First-principles data

- ZrSi2 (space group Cmcm), C migration by the interstitial mechanism: RPBE on rescaled r2SCAN geometries (remark: not checked against measurements; the barrier for three-dimensional diffusion is at rougher settings; one hop wasn't confirmed by a DFT saddle, so a barrier may be higher) migration barrier for diffusion in three dimensions (without zero-point energy) 1.51 eV, migration barrier for diffusion in three dimensions (with zero-point energy from r2SCAN) 1.45 eV
- cobalt monosilicide (CoSi) (space group P213, no. 198), migration of the H interstitial: r2SCAN+rVV10 on rescaled r2SCAN geometries (remark: not checked against measurements; one hop wasn't confirmed by a DFT saddle, so a barrier may be higher) migration barrier for diffusion in three dimensions (without zero-point energy) 0.97 eV, migration barrier for diffusion in three dimensions (with zero-point energy from r2SCAN) 0.97 eV
- ruthenium(IV) oxide (RuO2) (space group P42/mnm, no. 136), migration of the C interstitial: PBEsol on rescaled r2SCAN geometries (remark: not checked against measurements; run without spin, though r2SCAN would give the crystal moments; one hop wasn't confirmed by a DFT saddle, so a barrier may be higher) migration barrier for diffusion in three dimensions (without zero-point energy) 1.21 eV, migration barrier for diffusion in three dimensions (with zero-point energy from r2SCAN) 1.15 eV
- ZrN (space group Fm-3m), Ar migration by the interstitial mechanism, at rest Ar takes a site of N and pushes that atom out: PBEsol on rescaled r2SCAN geometries (remark: not checked against measurements; the small cell strains the interstitial, raising its energy; the small cell strains the saddle, raising its energy) migration barrier for diffusion in three dimensions (without zero-point energy) 1.35 eV, migration barrier for diffusion in three dimensions (with zero-point energy from r2SCAN) 1.34 eV